Simulation summary

HSE06 hybrid DFT gives Pt on Mg's site in MgO (Fm-3m) (charge -1, spin 1/2, about D4h symmetry, nucleus: Mg with 6 O at 2.09 to 2.13 Å, 2.95 Å from the atom with the most spin, mean of 4 alike) (remark: the isotropic part lacks core polarization) an isotropic ²⁵Mg hyperfine coupling a of 0.62 MHz and an axial ²⁵Mg hyperfine coupling b (A∥ = a + 2b) of -0.13 MHz.
HSE06 hybrid DFT predicts that the (N_O–Mg_Al) defect complex in sapphire (alumina) (charge +1, spin 1/2, about C1 symmetry, nucleus: Mg with 5 O at 1.85 to 2.22 Å and 1 N at 2.15 Å, part of the defect, 2.15 Å from the atom with the most spin) (remark: the isotropic part lacks core polarization) has an isotropic ²⁵Mg hyperfine coupling a of 2.64 MHz and an axial ²⁵Mg hyperfine coupling b (A∥ = a + 2b) of -0.48 MHz.